First-principles data

Q: What does DFT (PBEsol) give for the tetragonal Fe1 Pt2(001) surface (I41/amd) (5.7 Å film)?
A: The D(E) averaged from about 0.2 eV below to about 0.2 eV above E_F is 1.031 states/eV per atom and the largest local magnetic moment (spin contribution) is 3.336 μ_B.

Task: estimate the optB88-vdW result for a (001)-oriented film of C4 Nb1 Zr4 (about 9 Å thick (on the ordered crystal's own axes), with Ge for the outermost C).
Answer: D(E) averaged from about 0.2 eV below to about 0.2 eV above E_F 0.657 states/eV per atom

Task: estimate the r2SCAN+rVV10 result for the tetragonal Co1 Pd1 Si1(100) surface (P4/nmm) (14.0 Å film).
Answer: D(E) averaged from about 0.2 eV below to about 0.2 eV above E_F 0.569 states/eV per atom, spin polarization near the Fermi level -22.02 % and largest local magnetic moment (spin contribution) 1.457 μ_B

Q: What does r2SCAN meta-GGA give for trigonal Ga2 Pd2 Sc1 Y1 (P-3m1)?
A: The D(E) averaged from about 0.2 eV below to about 0.2 eV above E_F is 0.532 states/eV per atom.

Q: What does DFT (PBEsol) give for rhombohedral Mg2 Rh1 Sr1 (R3m)?
A: The D(E) averaged from about 0.2 eV below to about 0.2 eV above E_F is 0.482 states/eV per atom, the mean carrier speed at the Fermi energy is 5.147 10⁵ m/s, the G_Hill is 16.77 GPa, the aggregate Young's modulus Y (VRH) is 44.12 GPa, the C11 is 74.76 GPa and the C12 is 42.49 GPa.

Task: estimate the HSE06 hybrid DFT result for a (100) film of Ba3Pd7In2 (about 14 Å thick (on the ordered crystal's own axes), with Ga for the outermost In) (remark: doubtful: a label or description may not fit the structure that was computed).
Answer: D(E) averaged from about 0.2 eV below to about 0.2 eV above E_F 0.379 states/eV per atom

Q: What does r2SCAN meta-GGA give for a (110) film of Ir2CoGe4 (about 10 Å thick (on the ordered crystal's own axes), with Si for the outermost Ge)?
A: The D(E) averaged from about 0.2 eV below to about 0.2 eV above E_F is 0.596 states/eV per atom.

Task: estimate the rev-vdW-DF2 result for a sheet of Zr2SSe2Te (Cm) (2 layers).
Answer: D(E) averaged from about 0.2 eV below to about 0.2 eV above E_F 0.115 states/eV per atom

Q: What does r2SCAN meta-GGA give for SrAg2GaSn (Imm2)?
A: The D(E) averaged from about 0.2 eV below to about 0.2 eV above E_F is 0.446 states/eV per atom.

Task: estimate the HSE06 hybrid DFT result for the hexagonal Ni2 Sb1 Sc1(10-10) surface (P63/mmc) (10.9 Å film).
Answer: D(E) averaged from about 0.2 eV below to about 0.2 eV above E_F 0.421 states/eV per atom

Task: estimate the HSE06 hybrid DFT result for a (10-10)-oriented film of Al2 In3 Ti3 (about 13 Å thick (on the ordered crystal's own axes), with Ga for the outermost Al).
Answer: D(E) averaged from about 0.2 eV below to about 0.2 eV above E_F 0.387 states/eV per atom

Q: What does r2SCAN+rVV10 give for tetragonal Cr2 Mn3 V1 (P4/mmm)?
A: The D(E) averaged from about 0.2 eV below to about 0.2 eV above E_F is 1.189 states/eV per atom.

Q: What does r2SCAN+rVV10 give for the tetragonal Ba1 F1 Mn1 P1(100) surface (P4/nmm) (5.9 Å film)?
A: The D(E) averaged from about 0.2 eV below to about 0.2 eV above E_F is 0.245 states/eV per atom, the spin polarization near the Fermi level is 51.35 % and the largest local magnetic moment (spin contribution) is 3.110 μ_B.

Q: What does HSEsol give for the hexagonal Ca2 Ga6 La1(10-10) surface (P6/mmm) (6.4 Å film)?
A: The D(E) averaged from about 0.2 eV below to about 0.2 eV above E_F is 0.714 states/eV per atom.

Q: What does r2SCAN meta-GGA give for LaYSeS (R3m)?
A: The D(E) averaged from about 0.2 eV below to about 0.2 eV above E_F is 0.418 states/eV per atom and the mean carrier speed at the Fermi energy is 4.834 10⁵ m/s.

Q: What does vdW-DF-C09 give for the trigonal Bi1 La3 S2(11-20) surface (P-3m1) (8.6 Å film)?
A: The D(E) averaged from about 0.2 eV below to about 0.2 eV above E_F is 0.627 states/eV per atom.

Task: estimate the r2SCAN+SOC result for the hexagonal Ga5 Pt1 Sc3(10-10) surface (P-62m) (22.9 Å film).
Answer: D(E) averaged from about 0.2 eV below to about 0.2 eV above E_F 0.338 states/eV per atom

Q: What does DFT (PBEsol) give for the tetragonal C5 Nb1 Ta2 V2(110) surface (I4/mmm) (4.3 Å film)?
A: The D(E) averaged from about 0.2 eV below to about 0.2 eV above E_F is 0.439 states/eV per atom.

Q: What does GAM give for tetragonal Mo1 Pt4 (I4/m)?
A: The D(E) averaged from about 0.2 eV below to about 0.2 eV above E_F is 0.917 states/eV per atom.

Q: What does r2SCAN meta-GGA give for Ir3Co2 (R-3m)?
A: The D(E) averaged from about 0.2 eV below to about 0.2 eV above E_F is 1.077 states/eV per atom, the spin polarization near the Fermi level is -27.57 % and the largest local magnetic moment (spin contribution) is 1.978 μ_B.

Q: What does HSE06 hybrid DFT give for the tetragonal Fe3 Ni5 Pt2(110) surface (P4/mmm) (7.3 Å film) (remark: doubtful: the run may have ended in a false, metastable or unconverged electronic or spin state)?
A: The D(E) averaged from about 0.2 eV below to about 0.2 eV above E_F is 0.288 states/eV per atom, the spin polarization near the Fermi level is -3.71 % and the largest local magnetic moment (spin contribution) is 3.440 μ_B.

Task: estimate the v2-sregTM result for the cubic Au1 Bi1(110) surface (Fm-3m) (18.6 Å film).
Answer: D(E) averaged from about 0.2 eV below to about 0.2 eV above E_F 0.496 states/eV per atom

Q: What does rev-vdW-DF2 give for the rhombohedral Ir3 Sc4(0001) surface (R-3m) (21.9 Å film)?
A: The D(E) averaged from about 0.2 eV below to about 0.2 eV above E_F is 0.563 states/eV per atom.

Q: What does DFT (PBEsol) give for the (100) surface of WP2 (Cmc21) (7.9 Å film)?
A: The D(E) averaged from about 0.2 eV below to about 0.2 eV above E_F is 0.752 states/eV per atom.

Q: What does BEEF-vdW give for the (001) surface of Mg5In6Al (Immm) (13.6 Å film)?
A: The D(E) averaged from about 0.2 eV below to about 0.2 eV above E_F is 0.430 states/eV per atom.

Task: estimate the HSE06 hybrid DFT result for PtPd (P-6m2).
Answer: D(E) averaged from about 0.2 eV below to about 0.2 eV above E_F 1.289 states/eV per atom and mean carrier speed at the Fermi energy 4.011 10⁵ m/s

Q: What does optB86b-vdW give for the (100) surface of Ti2PdSi2 (P4/mbm) (12.4 Å film)?
A: The D(E) averaged from about 0.2 eV below to about 0.2 eV above E_F is 0.749 states/eV per atom.

Q: What does DFT (PBEsol) give for a (100) film of Ta4Mo (about 11 Å thick ({210} on the underlying cubic axes))?
A: The D(E) averaged from about 0.2 eV below to about 0.2 eV above E_F is 1.034 states/eV per atom.

Q: What does DFT (PBEsol) give for Ca3Y (P4/nmm)?
A: The D(E) averaged from about 0.2 eV below to about 0.2 eV above E_F is 1.350 states/eV per atom.

Q: What does HSE12s give for the monoclinic Nb1 Ta10(001) surface (C2/m) (7.1 Å film)?
A: The D(E) averaged from about 0.2 eV below to about 0.2 eV above E_F is 0.772 states/eV per atom.

Q: What does rev-vdW-DF2 give for the rhombohedral Mg1 Pd4 Sn2 Sr1(11-20) surface (R-3m) (9.0 Å film) (remark: doubtful)?
A: The D(E) averaged from about 0.2 eV below to about 0.2 eV above E_F is 0.482 states/eV per atom.

Q: What does DFT (PBEsol) give for a (001)-oriented film of Ge6 Ir4 La1 (about 9 Å thick (on the ordered crystal's own axes), with Si for the outermost Ge)?
A: The D(E) averaged from about 0.2 eV below to about 0.2 eV above E_F is 0.315 states/eV per atom.